Calculated properties

## gamma-MoC (space group P-6m2)
DFT-PBE results
DOS near EF (about ±0.2 eV): 0.218 states/eV per atom
Fermi-surface average of vF: 5.476 10⁵ m/s